Calculated properties

formula  method  remark  Ir-C bond length in the transition state (breaking bond) [Å]  length of the forming C-O bond in the transition state [Å]  rigid-slab imaginary frequency at the first-order saddle point, given as a positive number [cm^-1]  Bader charge on the adsorbate in the transition state (net) [e]  zero-point vibrational energy correction to the forward reaction barrier [eV]
surface step Ir(CH2CHCH2)* + O* → Ir* + CH2CH(CH2)O* on an Ir(211) surface  rev-vdW-DF2  the saddle is only one stage's, and another may be higher; DFT didn't follow the whole path  2.10  2.04  403  -0.63  -0.04